crystal; symmetry; case; method; result
B2 TiRu; Pm-3m; Ti 2p core level, reference: titanium, in space group 194; r2SCAN; "binding energy from the Fermi level 454.50 eV; binding energy shift 0.70 eV; initial state part of the shift 0.44 eV; screening part of the shift 0.26 eV"
TiAl2; I41/amd; -; r2SCAN; "percent change of axes for 1 percent of volume (a) 0.34; percent change of axes for 1 percent of volume (c) 0.32"